Computed values

Formula  Space group  Functional  Remark  Energy of mixing ΔE_mix (reference states: Ta6Fe7 and Nb6Fe7, both in space group R-3m) [meV/atom]
Ta3Nb3Fe7  R3m  optB86b-vdW  doubtful: it includes the strain energy of another functional's geometry  1.301